Compound & System & Functional & Bonded F–Ti distance [Å] & H···A contact length of the accepted hydrogen bond (D = O) [Å] & z − z(top heavy atom of the adsorbate-free surface) [Å] \\
\hline
α-quartz SiO2(0001) with 9.7 geminal silanols per nm² & F atom (bonded to Ti; accepting an H bond from O; one of 4 alike) of intact adsorbed TiF4, coverage 0.70 per nm² & r²SCAN+rVV10 & 1.85 & 1.98 & 1.2 \\